DFT results

Calculations on the neutral Li vacancy (VLi) in Li2NiO2 in Immm (45-atom cell) with AM05 yield a net magnetic moment of the simulation cell (spin only) of 0.994 Bohr magnetons and a highest spin magnetic moment among all atomic sites of 0.098 Bohr magnetons.
With LDA, we obtain for In at the Si position (InSi) in HfSiO4 in F-43m (1 in 4) a net magnetic moment of the simulation cell (spin only) of 0.998 Bohr magnetons and a highest spin magnetic moment among all atomic sites of 0.100 Bohr magnetons.
With r2SCAN+D3(BJ), we obtain for Ga at the Ge position (GaGe) (site 2 of 2) in MgZnGe2O6 in R3 (25% Ga) a net magnetic moment of the simulation cell (spin only) of 1 Bohr magnetons and a highest spin magnetic moment among all atomic sites of 0.111 Bohr magnetons.
With GGA-PBE, we obtain for C at the N position (CN) (site 1 of 6) in GaAl5N6 in Cm (5.56% C) a net magnetic moment of the simulation cell (spin only) of 1 Bohr magnetons and a highest spin magnetic moment among all atomic sites of 0.280 Bohr magnetons.
Calculations on Ti at the Al position (TiAl) (site 1 of 5) in Al5P3As2 in R3m (1 in 15) with GGA-PBE yield a net magnetic moment of the simulation cell (spin only) of 1 Bohr magnetons and a highest spin magnetic moment among all atomic sites of 1.002 Bohr magnetons.
With AM05, we obtain for the neutral O vacancy (VO) (site 2 of 2) in Na5ReO6 in C2/m (36-atom cell) a net magnetic moment of the simulation cell (spin only) of 2 Bohr magnetons and a highest spin magnetic moment among all atomic sites of 0.696 Bohr magnetons.
Calculations on a neutral Cd-on-Ga antisite in MgCdGa4O8 in F-43m (28-atom cell) with LDA (remark: doubtful) yield a net magnetic moment of the simulation cell (spin only) of 0.489 Bohr magnetons and a highest spin magnetic moment among all atomic sites of 0.076 Bohr magnetons.
With r²SCAN, we obtain for the neutral Ti vacancy (VTi) in Ruddlesden–Popper Sr3Ti2O7 (24-atom cell) a net magnetic moment of the simulation cell (spin only) of 4 Bohr magnetons and a highest spin magnetic moment among all atomic sites of 0.728 Bohr magnetons.
Calculations on Ge at the N position (GeN) (next to 4 Ga) in Ga2AlN3 in I-4m2 (1 in 15) with PBE+D3(BJ) yield a net magnetic moment of the simulation cell (spin only) of 0.999 Bohr magnetons and a highest spin magnetic moment among all atomic sites of 0.347 Bohr magnetons.
With LDA, we obtain for H at the O position (HO) (next to 2 Fe) in Ba2FeTaO6 in P4/mmm (4.17% H) (remark: doubtful) a net magnetic moment of the simulation cell (spin only) of 11.92 Bohr magnetons and a highest spin magnetic moment among all atomic sites of 3.054 Bohr magnetons.
Calculations on a neutral Al interstitial in GaAlN2 in P3m1 (36-atom cell) with GGA-PBE yield a net magnetic moment of the simulation cell (spin only) of 1 Bohr magnetons and a highest spin magnetic moment among all atomic sites of 0.158 Bohr magnetons.
Calculations on a neutral H vacancy (12-fold site) in Sr2H3I in P-3m1 (24-atom cell) with LDA (remark: doubtful: the moment doesn't fit the electron count, so bands are partly filled on this k-mesh) yield a net magnetic moment of the simulation cell (spin only) of 0.778 Bohr magnetons and a highest spin magnetic moment among all atomic sites of 0.019 Bohr magnetons.
With GGA-PBEsol, we obtain for a neutral Ba vacancy in Ba2SrHf3O9 in P2/m (30-atom cell) (remark: doubtful: the moment doesn't fit the electron count, so bands are partly filled on this k-mesh) a net magnetic moment of the simulation cell (spin only) of 0.893 Bohr magnetons and a highest spin magnetic moment among all atomic sites of 0.064 Bohr magnetons.
Calculations on the neutral N vacancy (VN) in w-AlN (36-atom cell) with r²SCAN yield a net magnetic moment of the simulation cell (spin only) of 0.999 Bohr magnetons and a highest spin magnetic moment among all atomic sites of 0.052 Bohr magnetons.
Calculations on a neutral As vacancy (4-fold site) in RbZn4As3 in P4/mmm (32-atom cell) with r2SCAN+rVV10 (remark: doubtful: the moment doesn't fit the electron count, so bands are partly filled on this k-mesh) yield a net magnetic moment of the simulation cell (spin only) of 0.782 Bohr magnetons and a highest spin magnetic moment among all atomic sites of 0.054 Bohr magnetons.
With GGA-PBEsol, we obtain for a neutral N interstitial (N(i)) in ScInGaN3 in Imm2 (under -2.4% of biaxial strain in the (001) plane ({001} on the underlying tetragonal axes), 30-atom cell) a net magnetic moment of the simulation cell (spin only) of 1 Bohr magnetons and a highest spin magnetic moment among all atomic sites of 0.233 Bohr magnetons.